Calculated properties

According to PBE0@PBE, GaAlN2 (space group R-3m) ((0001)-plane biaxial strain: +1%) has a calculated minimum direct band gap of 4.682 eV. According to LAK, RuCoPtSi6 (space group Imm2) (remark: doubtful: it includes the strain energy of another functional's geometry) has an E_form of -0.25 eV atom⁻¹.